Computed values

Cl1 Cs1 O3 [Pmn2₁, orthorhombic], (100) face, film 6.6 angstroms in thickness by GGA-PBEsol (remark: doubtful: it includes the strain energy of another functional's geometry) → surface energy 0.13 J/m2
Al1 Ga2 O6 Sc1 [R3, rhombohedral], Si atom occupying a Ga lattice site (site 2 of 2), site fraction 1/8 by optB88-vdW (remark: doubtful: it includes the strain energy of another functional's geometry) → substitution energy 0.26 eV
tetragonal tungsten silicide [I4/mmm, tetragonal], (001) face, film 3.9 angstroms in thickness by r²SCAN (remark: doubtful: it includes the strain energy of another functional's geometry) → surface energy 2.55 J/m2
Cd6 S1 Se5 [R3, rhombohedral], neutral Cd vacancy defect (site 4 of 4), relative to the pure elements, supercell of 24 atoms by GGA-PBEsol → formation energy 3.50 eV
In2AsSb [Pmn21], (100) surface, 6.8 Å film by PBE+D4 → ionization potential 4.69 eV
Ga1 In1 S1 Se1 [R3m, rhombohedral], two-dimensional (2D) nanosheet, number of layers: 2 by r²SCAN+D3(BJ) → mean distance to the nearest neighbour 2.491 Å, height between the outermost atoms 13.09 Å, mean spacing of the layers 8.126 Å
Nb1 Pd1 S6 Ta1 [Cm, monoclinic], two-dimensional (2D) nanosheet, number of layers: 2 by PBE+D3(BJ) → cleavage energy 0.54 J/m2
NaGaTe2 [I4/mcm], (101) surface, 10.4 Å film by GGA-PBEsol → calculated band gap 0.93 eV
B1 Fe1 Nb1 [P31m, trigonal], neutral B vacancy defect (6-fold site), supercell size: 27 atoms by GGA-PBEsol → mean outward shift of the defect site's first shell of neighbours 0.113 Å, largest shift of a host atom 0.143 Å
In1 N6 Sc5 [P2/m, monoclinic], neutral Sc vacancy defect (site 2 of 3), supercell size: 24 atoms by r²SCAN+D3(BJ)-ATM (remark: doubtful: the moment doesn't fit the electron count, so bands are partly filled on this k-mesh) → net spin moment of the cell 2.124 μB, largest spin moment on one atom 0.354 μB
IrRhAl2 [P4/mmm], (110) surface, 8.4 Å film by r²SCAN → work function 5.02 eV
C7 N1 Nb8 [P-3m1, trigonal] by AM05 → density of states within about 0.4 eV of the Fermi level 0.462 states/eV per atom